Simulation summary

La2Zn2Cu (C2/m) was studied in HISS, where its density of states within about 0.2 eV of the Fermi level equals 0.561 states/eV per atom.
C4CoLiO4 (I-4m2) was studied in BEEF-vdW, where its mean electron effective mass equals 1.71 electron masses.
Ca2AlSbO6 (Fm-3m) was studied in DFT (PBEsol), where its shear modulus (Hill average) equals 107.3 GPa, its Young's modulus (Hill average) equals 267.9 GPa, its elastic constant C11 equals 324.8 GPa, its elastic constant C12 equals 103.9 GPa and its elastic constant C44 equals 105.2 GPa.
the Cu-Al compound CuAl6 (I4/mmm) (under biaxial strain of -1.5% in the (001) plane) was studied in r2SCAN meta-GGA, where its density of states within about 0.2 eV of the Fermi level equals 0.341 states/eV per atom, its energy relative to the unstrained cell equals 2.949 meV/atom and its mean in-plane stress, positive in tension equals -2.241 GPa.